Simulation summary

formula; space group; system; theory; remark; enthalpy of formation [eV/atom]; expt.
orthorhombic InCuAg2; Pmn21; -; PBE+D3; -; -0.09; -
monoclinic Pb4SSe2Te; Cm; -; DFT-PBEsol; -; -0.49; -
Cs4RhPtF12; P-3m1; -; SevenNet-l3i5 (machine-learned potential); -; -2.24; -
FeB-type thorium monosilicide; -; -; r2SCAN+SOC; -; -0.74; formation enthalpy = -126 kJ/mol (298 K)
SnGeSe4; P-3m1; -; DFT (LDA); doubtful: it includes the strain energy of another functional's geometry; -0.22; -
cubic AlPtMnTa; F-43m; -; DFT (LDA); -; -0.40; -
ScGaO3; C2/c; -; MACE-MPA-0 (machine-learned potential); -; -2.70; -
orthorhombic Sn2In3Ag3; Pmm2; -; DFT-PBEsol; -; 0.05; -
monoclinic CoIn3Li4O8; C2/m; -; PBE+U; -; -1.95; -
tetragonal TiZrSr2O6; P4/mmm; -; WC; doubtful: it includes the strain energy of another functional's geometry; -3.27; -
Ruddlesden–Popper Zr2Ba3O7; -; -; DFT-r2SCAN; -; -3.48; -
monoclinic SnSSe; C2; atomic ordering with C2 symmetry; PBE+D3; doubtful: it relaxed to a cell whose proportions differ from the given one's by over 8%; -0.31; -